Computed values

| crystal | case | functional | remark | result |
|---|---|---|---|---|
| amorphous In-Ga oxide (In:Ga = 1:2) | O atom (bonded to 2 In and 1 Ga; 3.02 Å from the defect) at an O vacancy holding one H (charge -1; as H on metal; the missing O was bonded to 3 Ga; nearest metals Ga at 2.0 Å, Ga at 2.0 Å, Ga at 2.6 Å, In at 3.2 Å and Ga at 3.3 Å) | LAK on r²SCAN geometries | such values missed their lab check; a learned potential made the glass; metals trap two of the electrons, and in HSE06 such forms are almost never as stable as charge +1 | ¹⁷O quadrupolar coupling constant C_Q 5.06 MHz |
| amorphous InGaZnO_x (In/Ga/Zn molar ratio 2/3/1) | O atom (bonded to 3 In and 1 Zn; 3.23 Å from the defect) at an O vacancy (charge 0; the missing O was bonded to 1 In and 2 Ga; nearest metals In at 1.6 Å, Ga at 1.8 Å, Ga at 2.1 Å, In at 2.9 Å and In at 3.6 Å) | HSE06 on r²SCAN geometries | such values missed their lab check; a learned potential made the glass | ¹⁷O quadrupolar coupling constant C_Q -1.73 MHz |
| amorphous Ga-Zn-O with Ga:Zn = 1:2 | O atom (bonded to 1 Ga and 2 Zn at 1.83 to 1.95 Å), non-defective cell, melt-quench realization 5 | HSE06 on r²SCAN geometries | such values missed their lab check; a learned potential made the glass | ¹⁷O quadrupolar coupling constant C_Q 4.55 MHz |
| amorphous InGaZnO_x (In/Ga/Zn molar ratio 3/2/1) | O atom (bonded to 2 In and 2 Ga; to 1 In and 2 Ga without the defect; 2.43 Å from the defect) at an O vacancy holding one H (charge -1; as H on metal; the missing O was bonded to 1 In, 1 Ga and 2 Zn; nearest metals Ga at 1.8 Å, Zn at 1.8 Å, In at 2.4 Å, Zn at 2.4 Å and Ga at 2.6 Å) | HSE06 on r²SCAN geometries | such values missed their lab check; a learned potential made the glass; it may ionize in a larger cell; metals trap two of the electrons, and in HSE06 such forms are almost never as stable as charge +1 | ¹⁷O quadrupolar coupling constant C_Q -4.20 MHz |
| amorphous InGaZnO_x (In/Ga/Zn molar ratio 1/1/4) | O atom (bonded to 1 In and 3 Zn at 1.98 to 2.12 Å), non-defective cell, melt-quench realization 5 | DFT (r2SCAN) | such values missed their lab check; a learned potential made the glass | ¹⁷O quadrupolar coupling constant C_Q -2.05 MHz; η (EFG) 0.51 |
| amorphous In-Ga-Zn oxide (In:Ga:Zn = 5:1:6) | O atom (bonded to 1 In, 1 Ga and 1 Zn at 1.82 to 2.16 Å), defect-free, quenched sample 6 | HSE06 on r²SCAN geometries | such values missed their lab check; a learned potential made the glass | ¹⁷O quadrupolar coupling constant C_Q 3.21 MHz |
| amorphous InGaZnO_x (In/Ga/Zn molar ratio 1/4/1) | O atom (bonded to 3 Ga; 2.90 Å from the defect) at an O vacancy holding one H (charge +1; as H on metal; the missing O was bonded to 1 In, 1 Ga and 1 Zn; nearest metals Ga at 2.1 Å, Zn at 2.1 Å, In at 2.7 Å, Ga at 2.7 Å and Zn at 3.1 Å) | DFT (r2SCAN) | such values missed their lab check; a learned potential made the glass; the sign means little, as η is near 1 | ¹⁷O quadrupolar coupling constant C_Q 4.06 MHz; η (EFG) 0.90 |
| amorphous In-Ga-Zn oxide (In:Ga:Zn = 3:1:1) | O atom (bonded to 4 In; 3.41 Å from the defect) at an O vacancy holding one H (charge -1; as H on metal; the missing O was bonded to 4 In; nearest metals In at 2.1 Å, In at 2.1 Å, In at 2.5 Å, In at 2.6 Å and In at 2.8 Å) | LAK on r²SCAN geometries | such values missed their lab check; a learned potential made the glass; it may ionize in a larger cell; metals trap two of the electrons, and in HSE06 such forms are almost never as stable as charge +1 | ¹⁷O quadrupolar coupling constant C_Q -2.24 MHz |
| amorphous In-Ga-O with In:Ga = 2:1 | O atom (bonded to 2 In and 1 Ga; 3.91 Å from the defect) at interstitial H (charge +1; as a hydroxyl; nearest metals Ga at 2.4 Å, Ga at 2.4 Å, Ga at 2.4 Å, In at 2.8 Å and In at 2.9 Å) | HSE06 on r²SCAN geometries | such values missed their lab check; a learned potential made the glass | ¹⁷O quadrupolar coupling constant C_Q 5.54 MHz |
| amorphous-phase Ga2O3 | O atom (bonded to 3 Ga; 3.82 Å from the defect) at an O vacancy holding two H (charge 0; as two H on metals; the missing O was bonded to 3 Ga; nearest metals Ga at 1.8 Å, Ga at 1.9 Å, Ga at 2.0 Å, Ga at 2.8 Å and Ga at 3.2 Å) | HSE06 on r²SCAN geometries | such values missed their lab check; a learned potential made the glass | ¹⁷O quadrupolar coupling constant C_Q 6.14 MHz |
| amorphous In-Ga-Zn oxide (In:Ga:Zn = 1:3:6) | O atom (bonded to 1 In and 3 Zn; 3.18 Å from the defect) at interstitial H (charge -1; as a hydroxyl; nearest metals Zn at 2.3 Å, Zn at 2.3 Å, Zn at 2.6 Å, Zn at 2.7 Å and In at 2.8 Å) | LAK on r²SCAN geometries | such values missed their lab check; a learned potential made the glass; metals trap two of the electrons, and in HSE06 such forms are almost never as stable as charge +1 | ¹⁷O quadrupolar coupling constant C_Q 2.10 MHz |
| amorphous In-Ga-Zn oxide (In:Ga:Zn = 1:1:2) | O atom (bonded to 1 Ga and 3 Zn; 3.50 Å from the defect) at an O vacancy holding one H (charge +1; as H on metal; the missing O was bonded to 2 Ga and 1 Zn; nearest metals Ga at 1.7 Å, Zn at 2.1 Å, Ga at 2.4 Å, Zn at 3.5 Å and Zn at 3.6 Å) | DFT (r2SCAN) | such values missed their lab check; a learned potential made the glass | ¹⁷O quadrupolar coupling constant C_Q -3.45 MHz; η (EFG) 0.43 |